Task: estimate the r2SCAN result for Ag3In4 [P-3].
Answer: average volume per atom 22.0 Å³/atom

Task: estimate the r2SCAN shifted to the HSE06 gap result for YTm₃Li₄S₈ [R3̄m].
Answer: ordinary refractive index at 589 nm 2.46 and n (E ∥ c, λ = 589 nm) 2.35